Computed values

According to SevenNet-l3i5 (machine-learned potential), the Mn-Fe-In compound MnFeIn (Pnma, #62) (remark: doubtful: it relaxed to a cell whose proportions differ from the given one's by over 8%) has a bulk modulus B0 of 82 GPa.